Crystal & Symmetry & Case & Method & Result \\
\hline
trigonal Cu$_{5}$Zn & P-3m1, trigonal & +2.4% biaxial strain in the (11-20) plane, other dimensions held & DFT-PBEsol & mean NN distance 2.552 Å; minimum distance from Zn to its nearest neighbors 2.552 Å; longest Zn bond length in the first coordination shell 2.659 Å \\
tetragonal ordered BaHf$_{0.5}$Zr$_{0.5}$O$_{3}$ & I4/m, tetragonal & on the lattice of Sr2HfZrO6 & DFT-PBE & mean NN distance 2.208 Å; average Ba-site bond length (8 nearest neighbors) 2.850 Å \\
orthorhombic Zr$_{2}$SiPb & Pmn2$_{1}$, orthorhombic & on the lattice of Zr2SiGe & DFT-PBEsol & mean NN distance 2.631 Å; average Pb-site bond length (9 nearest neighbors) 2.775 Å \\
Ba2PCl & R-3m & +1.6% uniaxial strain along [11-20], other dimensions held & DFT-PBEsol & mean NN distance 3.191 Å; minimum distance from Ba to its nearest neighbors 3.140 Å; longest Ba bond length in the first coordination shell 3.377 Å \\
orthorhombic HfWO$_{5}$ & Pmn2$_{1}$, orthorhombic & +2% biaxial strain in the (100) plane, other dimensions held & DFT-r2SCAN & mean NN distance 1.902 Å; minimum distance from Hf to its nearest neighbors 2.000 Å; longest Hf bond length in the first coordination shell 2.147 Å \\
ScRh6C2S2 & Pm & on the lattice of ScRh6C2Se2 & DFT-PBEsol & mean NN distance 2.113 Å; mean radius of the first coordination shell around the sulfur site 2.333 Å \\
orthorhombic ordered W$_{0.2}$Mo$_{0.8}$ & Fmmm, orthorhombic & +2% biaxial strain in the (001) plane, other dimensions held & DFT-PBE & mean NN distance 2.757 Å; minimum distance from W to its nearest neighbors 2.763 Å; longest W bond length in the first coordination shell 2.800 Å \\
cubic In (indium) & Im-3m, cubic & +2% uniaxial strain along [111], other dimensions held & DFT-PBE & mean NN distance 3.293 Å; minimum distance from In to its nearest neighbors 3.293 Å; longest In bond length in the first coordination shell 3.352 Å \\
monoclinic ordered MnPS$_{1.5}$Se$_{1.5}$ & Cm, monoclinic & -1.5% biaxial strain in the (001) plane, other dimensions held & rev-vdW-DF2 & mean NN distance 2.194 Å; minimum distance from P to its nearest neighbors 2.043 Å; longest P bond length in the first coordination shell 2.229 Å \\
PtNi3Si4 & Pm & on the lattice of PtNi3Ge4 & DFT-PBEsol & mean NN distance 2.357 Å; mean radius of the first coordination shell around the silicon site 2.500 Å \\
cubic LiCdAuSn & F-43m, cubic & on the lattice of LiInAuSn & DFT-r2SCAN & mean NN distance 2.983 Å; average Cd-site bond length (8 nearest neighbors) 2.983 Å \\
Rb3TaSe4 & I-42m & on the lattice of Rb3VSe4 & DFT-PBE & mean NN distance 2.770 Å; average Ta-site bond length (4 nearest neighbors) 2.412 Å \\
KIr4O8 & I4/m & +2% uniaxial strain along [001], other dimensions held & DFT-PBE & mean NN distance 2.084 Å; minimum distance from Ir to its nearest neighbors 1.977 Å; longest Ir bond length in the first coordination shell 2.095 Å \\
V5Mn5Si6 & P31m & on the lattice of Nb5Mn5Si6 & DFT-PBE & mean NN distance 2.492 Å; mean radius of the first coordination shell around the vanadium site 2.871 Å \\
tetragonal Pt$_{2}$NBr & P-4m2, tetragonal & on the lattice of Pt2NI & DFT-PBEsol & mean NN distance 2.217 Å; average Br-site bond length (4 nearest neighbors) 2.634 Å \\
SnMgO2 & - & sheet, +3% uniaxial strain along a shortest lattice vector, other dimensions held & DFT-PBE & mean NN distance 2.080 Å; vertical distance between the top and bottom atoms 1.420 Å; minimum distance from Sn to its nearest neighbors 2.268 Å; longest Sn bond length in the first coordination shell 2.282 Å \\